First-principles data

r²SCAN+SOC run on SnGe2O4 (space group P4_2/mbc) finished: valence spin splitting = 0.00 meV, valence spin splitting coefficient α = 0.00 eV Å, conduction spin splitting = 0.00 meV, conduction spin splitting coefficient α = 0.00 eV Å
r²SCAN+SOC run on Mg2SnNb2O8 (space group C2/c) finished: valence spin splitting = 0.00 meV, valence spin splitting coefficient α = 0.00 eV Å, conduction spin splitting = 0.00 meV, conduction spin splitting coefficient α = 0.00 eV Å
r²SCAN+SOC run on Ba3Y2MoO9 (space group P-3m1) finished: valence spin splitting = 0.00 meV, valence spin splitting coefficient α = 0.00 eV Å, conduction spin splitting = 0.00 meV, conduction spin splitting coefficient α = 0.00 eV Å
r²SCAN+SOC run on Na2LiInP2 (space group Ibam) finished: valence spin splitting = 0.00 meV, valence spin splitting coefficient α = 0.00 eV Å, conduction spin splitting = 0.00 meV, conduction spin splitting coefficient α = 0.00 eV Å
r²SCAN+SOC run on C24H22N4O6 (space group P-1) finished: valence spin splitting = 0.00 meV, valence spin splitting coefficient α = 0.00 eV Å, conduction spin splitting = 0.00 meV, conduction spin splitting coefficient α = 0.00 eV Å
r²SCAN+SOC run on CaBePH (space group P3m1) finished: valence spin splitting = 0.00 meV, valence spin splitting coefficient α = 0.06 eV Å, conduction spin splitting = 0.00 meV
r²SCAN+SOC run on BaPbTeO6 (space group P312) finished: valence spin splitting = 6 meV, conduction spin splitting = 0.00 meV
r²SCAN+SOC run on CsRbZrO3 (space group C2/c) finished: valence spin splitting = 0.00 meV, valence spin splitting coefficient α = 0.00 eV Å, conduction spin splitting = 0.00 meV, conduction spin splitting coefficient α = 0.00 eV Å
r²SCAN+SOC run on Lu2MoO6 (space group I-42m) finished: valence spin splitting = 13 meV, conduction spin splitting = 5 meV
r²SCAN+SOC run on C12H12N6O8 (space group P2_1/c) finished: valence spin splitting = 0.00 meV, valence spin splitting coefficient α = 0.00 eV Å, conduction spin splitting = 0.00 meV, conduction spin splitting coefficient α = 0.00 eV Å
r²SCAN+SOC run on K2MgZrSe4 (space group P2/m) finished: valence spin splitting = 0.00 meV, valence spin splitting coefficient α = 0.00 eV Å, conduction spin splitting = 0.00 meV, conduction spin splitting coefficient α = 0.00 eV Å
r²SCAN+SOC run on CsZn2(BO3)Cl2 (space group R32) finished: valence spin splitting = 0.00 meV, conduction spin splitting = 0.00 meV
r²SCAN+SOC run on C6H6N2O8U (space group Pc) finished: valence spin splitting = 3 meV, valence spin splitting coefficient α = 0.07 eV Å, conduction spin splitting = 14 meV, conduction spin splitting coefficient α = 0.08 eV Å
r²SCAN+SOC run on delafossite CuNbN2 finished: valence spin splitting = 0.00 meV, valence spin splitting coefficient α = 0.00 eV Å, conduction spin splitting = 0.00 meV, conduction spin splitting coefficient α = 0.00 eV Å
r²SCAN+SOC run on Cs2HfBr4Cl2 (space group C2/m) finished: valence spin splitting = 0.00 meV, valence spin splitting coefficient α = 0.00 eV Å, conduction spin splitting = 0.00 meV, conduction spin splitting coefficient α = 0.00 eV Å
r²SCAN+SOC run on KLiCd3O4 (space group Cm) finished: valence spin splitting = 0.00 meV, valence spin splitting coefficient α = 0.11 eV Å, conduction spin splitting = 0.00 meV
r²SCAN+SOC run on Cs2KScF6 (space group Fm-3m) finished: valence spin splitting = 0.00 meV, valence spin splitting coefficient α = 0.00 eV Å, conduction spin splitting = 0.00 meV, conduction spin splitting coefficient α = 0.00 eV Å
r²SCAN+SOC run on C3H4CdIN3S (space group P2_1/c) finished: valence spin splitting = 0.00 meV, valence spin splitting coefficient α = 0.00 eV Å, conduction spin splitting = 0.00 meV, conduction spin splitting coefficient α = 0.00 eV Å
r²SCAN+SOC run on IrI2Br (space group C2/m) finished: valence spin splitting = 0.00 meV, valence spin splitting coefficient α = 0.00 eV Å, conduction spin splitting = 0.00 meV, conduction spin splitting coefficient α = 0.00 eV Å
r²SCAN+SOC run on (NH4)2HPO3·H2O (space group P2_1/c) finished: valence spin splitting = 0.00 meV, valence spin splitting coefficient α = 0.00 eV Å, conduction spin splitting = 0.00 meV, conduction spin splitting coefficient α = 0.00 eV Å
r²SCAN+SOC run on C5HN7 (space group P2_1/c) finished: valence spin splitting = 0.00 meV, valence spin splitting coefficient α = 0.00 eV Å, conduction spin splitting = 0.00 meV, conduction spin splitting coefficient α = 0.00 eV Å
r²SCAN+SOC run on NH4AgWS4 (space group I-4) finished: valence spin splitting = 13 meV, conduction spin splitting = 0.00 meV, conduction spin splitting coefficient α = 0.11 eV Å
r²SCAN+SOC run on GaPCl (space group R-3m) finished: valence spin splitting = 0.00 meV, valence spin splitting coefficient α = 0.00 eV Å, conduction spin splitting = 0.00 meV, conduction spin splitting coefficient α = 0.00 eV Å
r²SCAN+SOC run on C17H20ClN (space group P2_1) finished: valence spin splitting = 0.00 meV, conduction spin splitting = 0.00 meV
r²SCAN+SOC run on YO(NO3) (space group Aem2) finished: valence spin splitting = 0.00 meV, conduction spin splitting = 0.00 meV
r²SCAN+SOC run on Mg3Mo2O8(SeO3) (space group P-1) finished: valence spin splitting = 0.00 meV, valence spin splitting coefficient α = 0.00 eV Å, conduction spin splitting = 0.00 meV, conduction spin splitting coefficient α = 0.00 eV Å
r²SCAN+SOC run on ordered CaBr0.5Cl1.5 (space group R-3m) finished: valence spin splitting = 0.00 meV, valence spin splitting coefficient α = 0.00 eV Å, conduction spin splitting = 0.00 meV, conduction spin splitting coefficient α = 0.00 eV Å
r²SCAN+SOC run on TlBiSe2 (space group R-3m) finished: valence spin splitting = 0.00 meV, valence spin splitting coefficient α = 0.00 eV Å, conduction spin splitting = 0.00 meV, conduction spin splitting coefficient α = 0.00 eV Å
r²SCAN+SOC run on ordered Rb1.5Na0.5AgBi (space group Pm) finished: valence spin splitting = 55 meV, conduction spin splitting = 13 meV, conduction spin splitting coefficient α = 0.63 eV Å
r²SCAN+SOC run on RaAtF (space group P4/nmm) finished: valence spin splitting = 0.00 meV, valence spin splitting coefficient α = 0.00 eV Å, conduction spin splitting = 0.00 meV, conduction spin splitting coefficient α = 0.00 eV Å
r²SCAN+SOC run on C14H10ClNO2 (space group Cc) finished: valence spin splitting = 0.00 meV, conduction spin splitting = 0.00 meV
r²SCAN+SOC run on AlSbO3 (space group P2_12_12_1) finished: valence spin splitting = 13 meV, conduction spin splitting = 9 meV